a study of an altermagnet's splitting in HSE06 (with r²SCAN's k-mesh correction) predicts that RbCu3O4 (P4/mmm) has a mean altermagnetic splitting in HSE06 of 0.098 eV.
rev-vdW-DF2 gives Ta3Cs2I5Br4 (No. 12) a net magnetic moment of 0.0 μB per atom.
r²SCAN+rVV10 predicts that Ag2BrCl (P4/mmm) has a formation energy of -0.5 eV per atom.
r2SCAN predicts that Ga2NbTa3C2 (No. 156) has an energy above competing phases of 6 meV/atom.
r2SCAN gives MgMnS2 (R-3m) a computed least direct gap of 2.19 eV.
r2SCAN gives PaSiO4 (No. 141) a shear modulus of 65 GPa and a Young's modulus of 175 GPa.
r2SCAN gives BiLa4O4Br (No. 12) a net magnetic moment of 0.0 μB per atom.
B3LYP gives PtCs2As2 (No. 63) a volume of 38 Å³ per atom.
r2SCAN predicts that Ag3K2CsP2 (No. 166) has a net magnetic moment of 0.0 μB per atom.
r2SCAN gives TiHfF6 (No. 225) a largest atomic moment of 1.35 μB and a magnetisation of 0.00 T.
r²SCAN+U predicts that K2MnCl5 (Pnma) has a largest atomic moment of 3.79 μB, a magnetisation of 0.00 T and a lead of parallel spins over the best other order of -12 meV per magnetic atom.
r2SCAN predicts that Zn2SiS4 (No. 121) has a density of 3.29 g/cm³, an energy above competing phases of 4 meV/atom and a cohesive energy of 3.66 eV/atom.